DFT results

Crystal & System & Functional & Mean Pb bond length inside a domain [Å] & Mean Ti bond length inside a domain [Å] & Mean Hf bond length inside a domain [Å] & l$_{av}$(Pb), domain wall [Å] & l$_{av}$(Ti), domain wall [Å] & l$_{av}$(Hf), domain wall [Å] \\
\hline
180° DW on (100) in tetragonal PbTi$_{0.833}$Hf$_{0.167}$O$_{3}$ & 1 random config., N$_{sites}$ = 180 & r2SCAN+rVV10 & 2.717 & 1.991 & 2.085 & 2.841 & 1.995 & 2.079 \\